Calculated properties

When cubic IrCuAl2 in No. 225 is calculated with r2SCAN, the ρ(300 K) for 8 nm × 8 nm wire from r2SCAN is 25.5 micro-ohm cm.
We ran r2SCAN on tetragonal Rh2TaGa in No. 139 and found that its D_calc is 12.93 g/cc, its energy above the convex hull of competing phases is -49 meV atom⁻¹, its E_coh is 6.11 eV atom⁻¹ and its density of states at the Fermi level is 0.28 per eV per atom.
When Fe3Ni2 in R-3m is calculated with r2SCAN, the mean linear thermal expansion coefficient at 300 K within the full quasi-harmonic approximation (r2SCAN) is 11.4 ppm/°C, the proportion of the positive part of the thermal expansion coefficient α at 300 K cancelled by phonons with Grüneisen parameter γ < 0, from the r2SCAN functional is 0.00 % and the abs(mean αL − 21 × 10⁻⁶/K) at 300 K (r²SCAN) is 10.2 ppm/°C.
When orthorhombic calcium thiogallate in No. 66 is calculated with r²SCAN+rVV10, the D_calc is 3.36 g/cc, the energy above the convex hull of competing phases is 18 meV atom⁻¹ and the E_coh is 4.25 eV atom⁻¹.